DFT results

Br-substituted 2H-WS2 (P63/mmc, 2.08% of S replaced, N_Br = 7.7×10²⁰ cm⁻³), periodically doped bulk layered solid, neutral dopants, cell held at the pristine r2SCAN+rVV10 size and shape, no spin-orbit interaction
functional: TASK on r2SCAN+rVV10 geometries
remark: not checked against measurements; its carriers are neither clearly free nor bound; the conduction band edge is ill-defined
majority-spin energy shift due to doping of the lowest-lying state of the split conduction band bottom: -0.309 eV
lowest majority-spin CBM sublevel spectral weight: 22 %
ΔE on doping (2nd-lowest sublevel of the split CB edge, majority spin): -0.085 eV
spectral weight of the second-lowest level into which the conduction band edge splits (majority spin): 38 %
shift on doping of the third-lowest level into which the conduction band edge splits (majority spin): -0.007 eV
spectral weight of the third-lowest level into which the conduction band edge splits (majority spin): 22 %

InAs (F-43m) with 6.25% of the In atoms replaced by C (1.1×10²¹ cm⁻³), non-SOC calculation, ordered array of charge-neutral dopants, undoped r2SCAN+rVV10 cell parameters
functional: LAK on r2SCAN geometries
remark: not checked against measurements; its carriers are neither clearly free nor bound; the conduction band edge is ill-defined
doping-induced energy shift of the bottom level of the split CB edge manifold: -0.708 eV
unfolded spectral weight of the lowest component of the split conduction band minimum: 66 %
dopant-induced shift of the second-lowest CBM sublevel: 1.269 eV
CB-edge spectral weight in the 2nd-lowest split level: 30 %

P63mc ZnO containing 2.6×10²¹ cm⁻³ of Ge_Zn substitutional defects (6.25% of Zn sites), neutral dopants in a periodic supercell, undoped r2SCAN lattice parameters, without SOC
functional: LAK on r2SCAN geometries
remark: not checked against measurements; the conduction band edge is ill-defined
doping-induced energy shift of the bottom level of the split CB edge manifold: -1.067 eV
unfolded spectral weight of the lowest component of the split conduction band minimum: 50 %
dopant-induced shift of the second-lowest CBM sublevel: 1.046 eV
CB-edge spectral weight in the 2nd-lowest split level: 42 %

monoclinic β polymorph of Ga2O3 (C2/m) with Ga-site Sb doping (site fraction 8.33%, dopant density 3.2×10²¹/cm³), dopants: neutral and periodic, site neighbors: 6 O, lattice: undoped r2SCAN, site symmetry: m, SOC: off
functional: r²SCAN
remark: not checked against measurements; the conduction band edge is ill-defined
doping-induced energy shift of the bottom level of the split CB edge manifold: -1.384 eV
unfolded spectral weight of the lowest component of the split conduction band minimum: 55 %
dopant-induced shift of the second-lowest CBM sublevel: 1.006 eV
CB-edge spectral weight in the 2nd-lowest split level: 41 %

3C-SiC (F-43m) with In on 0.926% of the C sites (4.5×10²⁰ cm⁻³), periodic array of neutral dopants, at the undoped r2SCAN lattice, no spin-orbit coupling
functional: TASK on r2SCAN geometries
remark: not checked against measurements
shift due to doping of the lowest-lying minority-spin state of the split conduction band minimum (CBM): -0.088 eV
share of the minority-spin CBM spectral weight carried by the lowest split level: 32 %
ΔE_CBM (doped − undoped, 2nd-lowest sublevel, minority spin): 0.053 eV
spectral weight of the second-lowest-energy component of the split conduction band minimum in the minority-spin channel: 65 %

4H-SiC (P63mc) with a substitutional As concentration of 1.3×10²¹/cm³ (2.78% of C lattice sites), ordered neutral h-site dopants, 4 Si neighbors, undoped-host lattice (r2SCAN), site sym. 3m, w/o SOC
functional: r²SCAN
remark: not checked against measurements; another form is close in energy, and other methods may prefer it
doping-induced energy shift of the bottom level of the split CB edge manifold: -0.154 eV
unfolded spectral weight of the lowest component of the split conduction band minimum: 87 %
dopant-induced shift of the second-lowest CBM sublevel: 0.030 eV
CB-edge spectral weight in the 2nd-lowest split level: 10 %

4H-SiC (P63mc) with a substitutional Te concentration of 1.3×10²¹/cm³ (2.78% of C lattice sites), periodic array of neutral dopants, site beside 4 Si (hexagonal), at the undoped r2SCAN lattice, site symmetry m, no spin-orbit coupling
functional: LAK on r2SCAN geometries
remark: not checked against measurements; another form is close in energy, and other methods may prefer it; the conduction band edge is ill-defined
doping-induced energy shift of the bottom level of the split CB edge manifold: -0.943 eV
unfolded spectral weight of the lowest component of the split conduction band minimum: 28 %
dopant-induced shift of the second-lowest CBM sublevel: -0.110 eV
CB-edge spectral weight in the 2nd-lowest split level: 51 %
shift of the third-lowest component of the split CBM relative to the undoped CBM: 0.317 eV
spectral weight of the third-lowest level into which the conduction band edge splits: 10 %

4H-SiC (P63mc) with a substitutional Te concentration of 1.3×10²¹/cm³ (2.78% of Si lattice sites), r2SCAN cell dimensions of the dopant-free crystal, periodic neutral dopants, k site 4-fold coordinated by C, local point group m, spin-orbit effects excluded
functional: LAK on r2SCAN geometries
remark: not checked against measurements; another form is close in energy, and other methods may prefer it; the conduction band edge is ill-defined
doping-induced energy shift of the bottom level of the split CB edge manifold: -1.011 eV
unfolded spectral weight of the lowest component of the split conduction band minimum: 33 %
dopant-induced shift of the second-lowest CBM sublevel: -0.148 eV
CB-edge spectral weight in the 2nd-lowest split level: 9 %
shift of the third-lowest component of the split CBM relative to the undoped CBM: 0.208 eV
spectral weight of the third-lowest level into which the conduction band edge splits: 54 %

4H-SiC (P63mc) with Bi on 2.78% of the C sites (1.3×10²¹ cm⁻³), periodic array of neutral dopants, site beside 4 Si (hexagonal), at the undoped r2SCAN lattice, site symmetry 3m, no spin-orbit coupling
functional: TASK on r2SCAN geometries
remark: not checked against measurements; another form is close in energy, and other methods may prefer it
majority-spin energy shift due to doping of the lowest-lying state of the split conduction band bottom: -0.469 eV
lowest majority-spin CBM sublevel spectral weight: 55 %
ΔE on doping (2nd-lowest sublevel of the split CB edge, majority spin): 0.011 eV
spectral weight of the second-lowest level into which the conduction band edge splits (majority spin): 31 %
shift on doping of the third-lowest level into which the conduction band edge splits (majority spin): 1.039 eV
spectral weight of the third-lowest level into which the conduction band edge splits (majority spin): 7 %

Ge (Fd-3m) with Te on 0.781% of the Ge sites (3.4×10²⁰ cm⁻³), periodic array of neutral dopants, at the undoped r2SCAN lattice, no spin-orbit coupling, conduction band edge taken at L
functional: HSE06 on r2SCAN geometries
remark: not checked against measurements; dopant states pin the Fermi level, so the carrier count is an estimate
doping-induced energy shift of the bottom level of the split CB edge manifold: -0.364 eV
unfolded spectral weight of the lowest component of the split conduction band minimum: 15 %
dopant-induced shift of the second-lowest CBM sublevel: -0.058 eV
CB-edge spectral weight in the 2nd-lowest split level: 74 %
shift of the third-lowest component of the split CBM relative to the undoped CBM: 0.229 eV
spectral weight of the third-lowest level into which the conduction band edge splits: 7 %

4H-SiC (P63mc) with N on 6.25% of the Si sites (3.0×10²¹ cm⁻³), periodic array of neutral dopants, site beside 4 C (quasi-cubic), at the undoped r2SCAN lattice, site symmetry m, no spin-orbit coupling
functional: HSE06 on r2SCAN geometries
remark: not checked against measurements; another form is close in energy, and other methods may prefer it
shift due to doping of the lowest-lying minority-spin state of the split conduction band minimum (CBM): 0.043 eV
share of the minority-spin CBM spectral weight carried by the lowest split level: 28 %
ΔE_CBM (doped − undoped, 2nd-lowest sublevel, minority spin): 0.157 eV
spectral weight of the second-lowest-energy component of the split conduction band minimum in the minority-spin channel: 25 %
shift on doping of the third-lowest level into which the conduction band edge splits (minority spin): 0.250 eV
spectral weight of the third-lowest level into which the conduction band edge splits (minority spin): 27 %

4H-SiC (P63mc) with a substitutional Ga concentration of 1.3×10²¹/cm³ (2.78% of Si lattice sites), ordered neutral h-site dopants, 4 C neighbors, undoped-host lattice (r2SCAN), site sym. 3m, w/o SOC
functional: r²SCAN
remark: not checked against measurements; another form is close in energy, and other methods may prefer it
doping-induced energy shift of the bottom level of the split CB edge manifold: 0.065 eV
unfolded spectral weight of the lowest component of the split conduction band minimum: 84 %
dopant-induced shift of the second-lowest CBM sublevel: 0.274 eV
CB-edge spectral weight in the 2nd-lowest split level: 15 %